Simulation summary

the gas-phase dissociative ionization e⁻ + Ru(NMe2)2 → Ru(NMe2)⁺ + NMe2 + 2 e⁻ was studied in B2GP-PLYP-D3(BJ)//ωB97X-D3(BJ) (remark: not checked against measurements; a ground state's spin is unsure), where its thermochemical threshold energy at 0 K equals 9.80 eV.
A C atom (in CHO2; bonded to H and 2 O) of reacted HCOOH (split into CHO2 (on Al) and H (on O)) on amorphous Al2O3 with 7.2 OH groups/nm² (coverage 0.90 per nm²) was studied in r²SCAN ΔSCF on r²SCAN+rVV10 geometries (remark: not checked against measurements; one small patch, and a learned potential made the glass; the surface is metastable, as it has a lower form; other products may be lower), where its initial-state part of the C 1s shift (relative to C bonded to H and 2 O in gaseous HCOOH) equals 0.00 eV.
Within r²SCAN+rVV10, N2H4 adsorbed on a bare CoSi2(111) slab with a Si-Co-Si surface trilayer (coverage 0.91 per nm², intact) is found to have a net Bader charge on the adsorbate of -0.01 e and a work function change on adsorption of -0.67 eV.
free-standing 2H-WSe2 monolayer with Ge at the W site was studied in hybrid DFT (HSE06) (remark: such values missed their lab check), where its transition level above valence band (+1/0) equals 0.17 eV, its transition level below conduction band (+1/0) equals 1.90 eV, its transition level relative to the vacuum level (+1/0) equals -5.30 eV, its transition level above valence band (0/-1) equals 1.03 eV, its transition level below conduction band (0/-1) equals 1.05 eV and its transition level relative to the vacuum level (0/-1) equals -4.44 eV.
Within HSE06-D3(BJ)//r²SCAN+rVV10, the reaction O-H* + HfCl4 → O-HfCl3* + HCl at a full inhibitor layer of butanethiol (bound by BuSH + OH* → C4H9S* + H2O; 3.0 per nm²), less one molecule per cell, on hydroxylated (-111) surface of monoclinic ZrO2, with 4.5 bridging OH groups per nm² (1.33 nm² cell) (remark: not checked against measurements) is found to have a reaction energy (from the separated reactants to the separated products) of -1.77 eV.
the reaction Ti(CH3)(Cp)* → Ti(CH3)* + (Cp)* on Si-terminated C49-TiSi2(021) (axes a < c < b) was studied in harmonic transition-state theory on optB88-vdW//rev-vdW-DF2 (remark: the same calculation in rev-vdW-DF2 missed its lab check on barriers; a much lower path may exist; DFT didn't follow the whole path), where its log10 of the forward rate constant in s⁻¹ (200 °C) equals -2.5, its log10 of the forward rate constant in s⁻¹ (300 °C) equals 0.4, its log10 of the forward rate constant in s⁻¹ (400 °C) equals 2.4 and its log10 of the backward rate constant in s⁻¹ (300 °C, per site at unit coverages) equals 8.9.
Within optB88-vdW//rev-vdW-DF2, CH3NCH/Mo(111) (remark: the same calculation in rev-vdW-DF2 missed its lab check) is found to have a formation energy (against CH4(g), NH3(g) and H2(g)) of 1.27 eV.
a 5-layer stack of MoS2 in AbA BcB CbC BcB AbA stacking (sites lettered from the bottom, anions in capitals) was studied in HSE06-D3(BJ) on r²SCAN+rVV10 geometries (remark: not checked against measurements), where its electrostatic potential step (vacuum above minus below) equals 0.0 mV and its out-of-plane 2D polarization (positive upward) equals 0.000 pC/m.
gaseous YCl3(NCMe)⁻ (doublet, anion of: (acetonitrile)trichloroyttrium) was studied in ωB97X-D3(BJ), where its Hirshfeld charge on the Y atom equals 0.58 e, its Hirshfeld charge on each Cl atom equals -0.39 e, its Hirshfeld charge on the acetonitrile ligand equals -0.43 e, its Hirshfeld spin population on the Y atom equals 0.09, its Hirshfeld spin population on each Cl atom equals 0.00 and its Hirshfeld spin population on the acetonitrile ligand equals 0.90.
The point defect Fe(Ga) in beta-gallia (octahedral Ga site, charge +2, 3 unpaired electrons, no free-carrier scattering, 1e20 defects/cm³, averaged over directions) was studied in PBEsol (partly with r²SCAN force constants) + T-matrix and Boltzmann transport (remark: the same calculation in r2SCAN missed its lab check on dopants that give free carriers; the defect's scattering is probably a little low; leaves out scattering by the defect's spin or reorientation; the change in the bonds probably reaches beyond the atoms calculated; probably a little high, from the phonon mesh; sensitive to a small gap between the defect's levels), where its reduction of the lattice thermal conductivity at 300 K equals 13 % and its added thermal resistivity at 300 K equals 8.6 m K/kW.
sphalerite-type GaN with Si occupying 12.5% of the cation sublattice and compensating vacancies occupying 4.17% of it (stress-free, one quasi-random Ga40Si6N48 cell) was studied in DFT (r2SCAN) (remark: not checked against measurements), where its lattice constant a equals 4.453 Å.
Within scalar-relativistic r²SCAN, the isolated neutral Zn–Pt diatomic system (lowest electronic state found, relative to the separate atoms) (remark: not checked against measurements; lacks spin-orbit coupling, which matters here) is found to have an interaction energy (1 Å apart) of 174.5 eV, an interaction energy (1.1 Å apart) of 109.3 eV, an interaction energy (1.2 Å apart) of 68.63 eV, an interaction energy (1.3 Å apart) of 42.83 eV, an interaction energy (1.4 Å apart) of 26.26 eV and an interaction energy (1.5 Å apart) of 15.57 eV.